Task: estimate the r2SCAN+rVV10 result for neutral B_As (site 2 of 2) in trigonal B₃N₂As [P3m1, No. 156] (48-atom cell, from the pure elements) (remark: doubtful).
Answer: formation energy -3.48 eV

Task: estimate the SevenNet-0 (machine-learned potential) result for the (100) tetragonal MoTa₇ surface [I4/mmm, No. 139] (4.6 Å film).
Answer: surface energy 2.23 J/m2